r2SCAN+rVV10 predicts that MoO2Cl2 adsorbed on a full inhibitor layer of butylphosphonic acid (bound by BuPO3H2 + OH* → PC4H10O3* + H2O; 3.4 per nm²), less one molecule per cell, on a-SiO2 with a surface OH coverage of 4.1 per nm² (1.45 nm² surface unit cell) (remark: one patch of a glass that a learned potential made; the slab has a lower form) has a closest approach of the molecule's O to any surface H atom of 1.75 angstrom, a minimum Mo(molecule)–O(inhibitor) distance of 2.05 angstrom, a Δz of the precursor's Mo from the undisturbed layer's top heavy atom, positive above it of -3.8 angstrom and an adsorbate net charge from Bader analysis of -0.15 e. r2SCAN+rVV10 predicts that MoO2Cl2 adsorbed on a full inhibitor layer of acetylacetone (enol) (bound by Hacac + OH* → C5H7O2* + H2O; 3.6 per nm²), less one molecule per cell, on a-Al2O3 with a surface OH coverage of 7.2 per nm² (1.11 nm² surface unit cell) (remark: it binds more strongly between the inhibitors; one patch of a glass that a learned potential made; the slab has a lower form) has a closest approach of the molecule's O to any surface H atom of 2.24 angstrom, a Δz of the precursor's Mo from the undisturbed layer's top heavy atom, positive above it of 0.5 angstrom and an adsorbate net charge from Bader analysis of -0.01 e. r2SCAN+rVV10 predicts that dicarbonyl(cyclopentadienyl)(ethyl)ruthenium adsorbed on native copper oxide modeled as Cu2O(100) with 5.6 bridging OH nm⁻² (1.43 nm² surface unit cell) has a closest approach of the molecule's O to any surface H atom of 2.02 angstrom and an adsorbate net charge from Bader analysis of 0.00 e. r2SCAN+rVV10 gives butylphosphonic acid adsorbed on amorphous WO3 with 4.1 × 10¹⁴ OH/cm² (model of W native oxide) (1.46 nm² surface unit cell) (remark: one patch of a glass that a learned potential made) a closest approach of the molecule's O to any surface H atom of 1.35 angstrom, a closest approach of the molecule's H to any surface O atom of 1.68 angstrom, a closest approach of the molecule's P to any surface H atom of 2.57 angstrom, a maximum adsorption-induced O–H bond stretching in the molecule of 3 % and an adsorbate net charge from Bader analysis of 0.07 e. r2SCAN+rVV10 gives MoO2Br2 adsorbed on a full inhibitor layer of acetic acid (bound by AcOH + NH2* → C2H3O2* + NH3; 4.3 per nm²), less one molecule per cell, on a-Si3N4 surface bearing 4.3 NH2 groups and 4.3 NH groups per nm² (1.16 nm² surface unit cell) (remark: one patch of a glass that a learned potential made; the slab has a lower form) a closest approach of the molecule's O to any surface H atom of 2.21 angstrom, a minimum Mo(molecule)–O(inhibitor) distance of 2.30 angstrom, a closest approach of the molecule's Mo to any surface N atom of 2.24 angstrom, a Δz of the precursor's Mo from the undisturbed layer's top heavy atom, positive above it of -0.8 angstrom and an adsorbate net charge from Bader analysis of -0.22 e. r2SCAN+rVV10 gives tricarbonyl(trimethylenemethane)ruthenium adsorbed on a full inhibitor layer of trimethoxy(propyl)silane (bound by Si(nPr)(OMe)3 + H* → SiC5H13O2* + CH4O; 1.6 per nm²) on a-Ta2O5 with a surface OH coverage of 4.7 per nm² (1.27 nm² surface unit cell) (remark: one patch of a glass that a learned potential made; the slab has a lower form) a closest approach of the molecule's O to any surface H atom of 2.14 angstrom, a Δz of the precursor's Ru from the undisturbed layer's top heavy atom, positive above it of -0.7 angstrom and an adsorbate net charge from Bader analysis of -0.01 e. r2SCAN+rVV10 predicts that acetic acid adsorbed on amorphous MoO3 with 4.1 OH per nm² (a model of molybdenum's native oxide) (1.46 nm² cell) (remark: one patch of a glass that a learned potential made) has a closest approach of the molecule's O to any surface H atom of 1.61 angstrom, a closest approach of the molecule's H to any surface O atom of 1.65 angstrom and an adsorbate net charge from Bader analysis of 0.04 e. r2SCAN+rVV10 gives tricarbonyl(2,3-dimethylbutadiene)ruthenium adsorbed on a-HfO2 with a surface OH coverage of 6.7 per nm² (1.19 nm² surface unit cell) (remark: one patch of a glass that a learned potential made) a closest approach of the molecule's O to any surface H atom of 2.00 angstrom and an adsorbate net charge from Bader analysis of -0.02 e.